B2BaC2 (space group I4/mcm, tetragonal) by r2SCAN meta-GGA -> bulk over shear modulus 1.47, longitudinal sound speed 7.27 km/s, transverse sound speed 4.34 km/s, mean sound speed 4.80 km/s, Debye temperature 603 K, minimum lattice thermal conductivity 1.6 W/(m K)
AlBiMnO5 (space group Pbam, orthorhombic) by r²SCAN+U -> bulk over shear modulus 2.03, longitudinal sound speed 6.67 km/s, transverse sound speed 3.64 km/s, mean sound speed 4.06 km/s, Debye temperature 542 K, minimum lattice thermal conductivity 1.6 W/(m K)
Mg3Rh3Si8 (space group F-43m, cubic) by r2SCAN meta-GGA (remark: metallic, and in good metals electrons carry most of the heat) -> bulk over shear modulus 2.38, longitudinal sound speed 6.61 km/s, transverse sound speed 3.43 km/s, mean sound speed 3.83 km/s, Debye temperature 452 K, minimum lattice thermal conductivity 1.2 W/(m K)
BaCoSi2 (space group Pmmn, orthorhombic) by r2SCAN meta-GGA (remark: metallic, and in good metals electrons carry most of the heat) -> bulk over shear modulus 2.32, longitudinal sound speed 4.83 km/s, transverse sound speed 2.53 km/s, mean sound speed 2.83 km/s, Debye temperature 309 K, minimum lattice thermal conductivity 0.74 W/(m K)
Ba6Pt2S (space group R-3) by r2SCAN meta-GGA (remark: metallic, and in good metals electrons carry most of the heat) -> bulk over shear modulus 2.08, longitudinal sound speed 2.30 km/s, transverse sound speed 1.24 km/s, mean sound speed 1.39 km/s, Debye temperature 115 K, minimum lattice thermal conductivity 0.21 W/(m K)
KAuI4 (space group P21/c) by r²SCAN+rVV10 -> bulk over shear modulus 2.71, longitudinal sound speed 2.04 km/s, transverse sound speed 1.02 km/s, mean sound speed 1.14 km/s, Debye temperature 100 K, minimum lattice thermal conductivity 0.20 W/(m K)
CrGa4Ru5 (space group P4/mmm, tetragonal) by r2SCAN meta-GGA (remark: metallic, and in good metals electrons carry most of the heat) -> bulk over shear modulus 2.04, longitudinal sound speed 6.02 km/s, transverse sound speed 3.28 km/s, mean sound speed 3.66 km/s, Debye temperature 459 K, minimum lattice thermal conductivity 1.2 W/(m K)
Cs3W2Cl9 (space group P63/mmc) by r²SCAN+U+rVV10 -> bulk over shear modulus 1.75, longitudinal sound speed 2.54 km/s, transverse sound speed 1.44 km/s, mean sound speed 1.61 km/s, Debye temperature 156 K, minimum lattice thermal conductivity 0.32 W/(m K)
IrNi2Zn8 (space group C2/m, monoclinic) by r2SCAN meta-GGA (remark: metallic, and in good metals electrons carry most of the heat) -> bulk over shear modulus 2.74, longitudinal sound speed 4.61 km/s, transverse sound speed 2.28 km/s, mean sound speed 2.56 km/s, Debye temperature 325 K, minimum lattice thermal conductivity 0.92 W/(m K)
CuZn4 (space group I4/m) by r2SCAN meta-GGA (remark: metallic, and in good metals electrons carry most of the heat) -> bulk over shear modulus 3.69, longitudinal sound speed 4.25 km/s, transverse sound speed 1.90 km/s, mean sound speed 2.14 km/s, Debye temperature 269 K, minimum lattice thermal conductivity 0.80 W/(m K)
Al6Ni5Pd (space group Cmmm, orthorhombic) by r2SCAN meta-GGA (remark: metallic, and in good metals electrons carry most of the heat) -> bulk over shear modulus 2.27, longitudinal sound speed 6.60 km/s, transverse sound speed 3.48 km/s, mean sound speed 3.89 km/s, Debye temperature 503 K, minimum lattice thermal conductivity 1.4 W/(m K)
Fe5Pd (space group Cmmm, orthorhombic) by r2SCAN meta-GGA (remark: metallic, and in good metals electrons carry most of the heat) -> bulk over shear modulus 3.05, longitudinal sound speed 5.45 km/s, transverse sound speed 2.60 km/s, mean sound speed 2.93 km/s, Debye temperature 375 K, minimum lattice thermal conductivity 1.1 W/(m K)
SmCoGa4 (space group Cmcm) by r2SCAN meta-GGA (remark: metallic, and in good metals electrons carry most of the heat) -> bulk over shear modulus 1.75, longitudinal sound speed 4.64 km/s, transverse sound speed 2.64 km/s, mean sound speed 2.94 km/s, Debye temperature 339 K, minimum lattice thermal conductivity 0.83 W/(m K)
Dy2CoSi2 (space group C2/m) by r2SCAN meta-GGA (remark: metallic, and in good metals electrons carry most of the heat) -> bulk over shear modulus 1.44, longitudinal sound speed 5.01 km/s, transverse sound speed 3.01 km/s, mean sound speed 3.33 km/s, Debye temperature 373 K, minimum lattice thermal conductivity 0.87 W/(m K)
AgPdV3 (space group I4mm, tetragonal) by r2SCAN meta-GGA (remark: metallic, and in good metals electrons carry most of the heat) -> bulk over shear modulus 2.86, longitudinal sound speed 4.93 km/s, transverse sound speed 2.41 km/s, mean sound speed 2.70 km/s, Debye temperature 329 K, minimum lattice thermal conductivity 0.90 W/(m K)
Co3Ge4NiY2 (space group P-4m2, tetragonal) by r2SCAN meta-GGA (remark: metallic, and in good metals electrons carry most of the heat) -> bulk over shear modulus 2.70, longitudinal sound speed 5.23 km/s, transverse sound speed 2.60 km/s, mean sound speed 2.92 km/s, Debye temperature 347 K, minimum lattice thermal conductivity 0.93 W/(m K)